1. Ni₃GeSe₄ [Pmm2]: r2SCAN density of states within about 0.4 eV of the Fermi energy 0.776 states/eV per atom, energy relative to the I4̄2m ordering 28.90 meV per atom
2. tungstenite (tungsten(IV) sulfide) [P6₃/mmc]: GFN1-xTB (tight binding) (remark: doubtful: it relaxed to a cell whose proportions differ from the given one's by over 8%) incompressibility 63 GPa [measured: bulk modulus = 61 GPa]
3. Al₃Cu₂CoTaScLi [Pm], +1.6% (001) biaxial strain, out-of-plane dimension fixed: r2SCAN+SOC calculated band-gap energy 0.00 eV
4. Mg2HfGeO6 [R3], R3 order with 100% unlike pairs: MACE-MPA-0 (machine-learned potential) energy relative to the R3 ordering with 46% unlike pairs 4.216 meV per atom